Calculated properties

HSE06 predicts that the (001) surface of V2MoGe6 (C222) (19.7 Å film) (remark: doubtful) has a work function of 4.7 eV.
vdW-DF-cx gives a (10-10)-oriented slab of Y3Sb2Te (thickness ≈ 11 Å, indexed as {211} in the underlying cubic cell, Lu substituted for the outermost Y) a work function of 3.7 eV.